Computed values

According to DFT (PBEsol), (V, Li) co-doped rutile TiO₂ with 3 V and 1 Li on Ti sites in 16 formula units (stress-free P1 phase, most stable arrangement tested, ideal rutile frame with a ≤ b, single-domain state at fixed strain and 0 K) (remark: the same calculation in r2SCAN+rVV10 missed its lab check; functionals disagree on whether it's polar; the field probably drives it into or near another form; the cell is polar, so this may be a frozen ferroelectric's response; undoped rutile TiO2 comes out much too soft) has a relative permittivity ε_r in the c direction from the D–E chord between ±1 MV/cm of 230, a field-induced polarization at 1 MV/cm along c (stiffer field polarity) of 12.79 μC cm⁻², a volumetric energy density stored at a c-axis bias of 1 MV/cm of the stiffer polarity of 5.60 J/cm³, an induced polarization at 1 MV/cm in the softer direction along the c axis of 27.71 μC cm⁻² and an energy storage density at 1 MV/cm in the softer direction along the c axis of 15.17 J/cm³.

According to DFT (LDA), Ruddlesden-Popper Sr4Ti3O10 with 1 La for Sr and 1 Sc for Ti in 2 formula units (lowest arrangement found, stress-free, space group P1, the ideal Ruddlesden-Popper cell's axes a ≤ b, single domain at 0 K and fixed strain) (remark: the same calculation in r2SCAN+rVV10 missed its lab check; the Ruddlesden-Popper cell can't hold tilts that may lower it; the cell is polar, so this may be a frozen ferroelectric's response) has an a-axis large-signal dielectric constant κ for a ±1 MV/cm field swing of 93.1, a P_ind at 1 MV/cm along the less polarizable of +a and −a of 7.86 μC cm⁻², a dielectric energy density under 1 MV/cm applied in the less polarizable sense along a of 3.73 J/cm³, a dielectric polarisation induced along a by a 1 MV cm⁻¹ field in the higher-permittivity sense of 8.46 μC cm⁻² and an energy storage density at 1 MV/cm along the a axis, in the softer sense of 4.15 J/cm³.

At the DFT (LDA) level, Sr-site co-substituted SrTiO₃ perovskite (1 Bi + 1 Na, 8-f.u. cell) (lowest-energy arrangement found, fully relaxed cell, space group Pmm2, pseudocubic a ≤ b ≤ c, monodomain at 0 K, strain held fixed) (remark: the same calculation in r2SCAN+rVV10 missed its lab check; functionals give different space groups; the cell is polar, so this may be a frozen ferroelectric's response; omits the quantum motion that keeps real SrTiO3 non-polar) shows a dielectric constant along b between fields of ±1 MV/cm of 204, an induced polarization ΔP along b at E = 1 MV/cm of 18.02 μC cm⁻² and a dielectric energy density at an applied field of 1 MV/cm in the b direction of 7.72 J/cm³.

At the DFT (LDA) level, perovskite-phase BaTiO₃ with 2 nitrogen substituted for oxygen and 1 oxygen vacancy for every 8 formula units (stress-free P1 cell, most stable ordering found, pseudocubic frame with a ≤ b ≤ c, single-domain state at 0 K, strain held fixed) (remark: the same calculation in r2SCAN+rVV10 missed its lab check; the cell is polar, so this may be a frozen ferroelectric's response) shows an a-axis large-signal dielectric constant κ for a ±1 MV/cm field swing of 140, a P_ind at 1 MV/cm along the less polarizable of +a and −a of 11.48 μC cm⁻², a dielectric energy density under 1 MV/cm applied in the less polarizable sense along a of 4.36 J/cm³, a dielectric polarisation induced along a by a 1 MV cm⁻¹ field in the higher-permittivity sense of 13.12 μC cm⁻² and an energy storage density at 1 MV/cm along the a axis, in the softer sense of 4.46 J/cm³.

According to r2SCAN+rVV10 with PBEsol's Born charges and ε∞, perovskite BaZrO3 with 1 Ba vacancy and 1 O vacancy in 8 formula units (lowest arrangement found, stress-free, space group Amm2, pseudocubic axes a ≤ b ≤ c, single domain at 0 K and fixed strain) (remark: not checked against measurements) has a relative permittivity ε_r in the c direction from the D–E chord between ±1 MV/cm of 36.0, a field-induced polarization at 1 MV/cm along the c axis of 3.10 μC cm⁻² and an energy-storage density W at E = 1 MV/cm (E ∥ c) of 1.54 J/cm³.

According to DFT (PBEsol), KTaO₃ with the perovskite structure ((111) film, in-plane biaxial strain of +2%, s.g. Cm, pseudocubic lattice vectors a ≤ b ≤ c, one domain, T = 0 K, at fixed strain) (remark: the same calculation in r2SCAN+rVV10 missed its lab check; functionals disagree on how polar it is; seems to include a switch that may be irreversible; the cell is polar, so this may be a frozen ferroelectric's response; the soft mode is very sensitive to the pseudopotentials) has an out-of-plane ε_r between E = −1 and +1 MV/cm of 267, a change in out-of-plane polarization from 0 to 1 MV/cm, for the stiffer sign of the field of 20.31 μC cm⁻² and a stored energy density U (E = 1 MV/cm, out of plane, stiffer polarity) of 8.05 J/cm³.

At the DFT (LDA) level, Ruddlesden-Popper Sr4Hf3O10 ((001) film at 0% biaxial strain, space group P21/c, the ideal Ruddlesden-Popper cell's axes a ≤ b, single domain at 0 K and fixed strain) (remark: not checked against measurements; the Ruddlesden-Popper cell can't hold tilts that may lower it) shows an out-of-plane ε_r between E = −1 and +1 MV/cm of 19.2, a field-induced polarization perpendicular to the film at 1 MV/cm of 1.61 μC cm⁻² and an energy density ∫E dP on charging to 1 MV/cm along the surface normal of 0.81 J/cm³.

According to DFT (LDA), perovskite SrZrO₃:Sc,F (1 Sc_Zr + 1 F_O per 8 f.u.) (stress-free P1 cell, most stable ordering found, pseudocubic frame with a ≤ b ≤ c, single-domain state at 0 K, strain held fixed) (remark: not checked against measurements) has an a-axis large-signal dielectric constant κ for a ±1 MV/cm field swing of 31.8, a P_ind at 1 MV/cm along the less polarizable of +a and −a of 2.72 μC cm⁻², a dielectric energy density under 1 MV/cm applied in the less polarizable sense along a of 1.37 J/cm³, a dielectric polarisation induced along a by a 1 MV cm⁻¹ field in the higher-permittivity sense of 2.73 μC cm⁻² and an energy storage density at 1 MV/cm along the a axis, in the softer sense of 1.38 J/cm³.

According to DFT (PBEsol), Mg-alloyed BaZrO₃ perovskite with 1 Mg on the Ba sublattice per 8 formula units (stress-free, space group Amm2, pseudocubic axes a ≤ b ≤ c, single domain at 0 K and fixed strain) (remark: not checked against measurements; the cell is polar, so this may be a frozen ferroelectric's response) has an a-axis large-signal dielectric constant κ for a ±1 MV/cm field swing of 38.2, an a-axis polarisation induced by a field of 1 MV/cm of 3.29 μC cm⁻² and a dielectric energy density under a field of 1 MV/cm applied along a of 1.64 J/cm³.